According to WC, AlMoNbW (P4mm) (remark: doubtful) has an average Fermi velocity of 2.860 10⁵ m/s.
According to SG4, PtAu3 (C2/m) (+2.4% biaxial strain in the (001) plane) has an average Fermi velocity of 7.663 10⁵ m/s, a ΔE vs. the undeformed cell of 6.748 meV atom⁻¹ and an average in-plane stress (σxx + σyy)/2 (tensile > 0) of 2.738 GPa.
At the rev-vdW-DF2 level, AgPtCd2 (P4/mmm) (remark: doubtful) shows an average Fermi velocity of 9.441 10⁵ m/s.
According to TM, Al2MoW (Pm) (remark: doubtful) has an average Fermi velocity of 4.813 10⁵ m/s.
At the WC level, CdGa (P-6m2) (on the lattice of MgGa) (remark: doubtful) shows an average Fermi velocity of 13.05 10⁵ m/s.
At the LDA level, W2MoPt (P4/mmm) (remark: doubtful) shows an average Fermi velocity of 6.110 10⁵ m/s.
According to GGA-PBEsol, CoPtO2 delafossite ((0001)-plane biaxial strain: +2.4%, cell clamped out of plane) has an average Fermi velocity of 6.252 10⁵ m/s, a ΔE vs. the undeformed cell of 18.60 meV atom⁻¹ and an average in-plane stress (σxx + σyy)/2 (tensile > 0) of 11.63 GPa.
At the LDA level, Ag3Sn (Pmm2) (remark: doubtful) shows an average Fermi velocity of 9.589 10⁵ m/s.
At the HISS level, FeMoV2 (Fm-3m) (remark: doubtful) shows an average Fermi velocity of 3.516 10⁵ m/s.
At the vdW-DF3-opt2 level, HfIrRh2 (P4/mmm) shows an average Fermi velocity of 4.520 10⁵ m/s.
According to LDA, IrRhMo2 (Pmmm) has an average Fermi velocity of 5.997 10⁵ m/s.
According to LDA, CuAg3 (P4/mmm) (remark: doubtful) has an average Fermi velocity of 9.975 10⁵ m/s.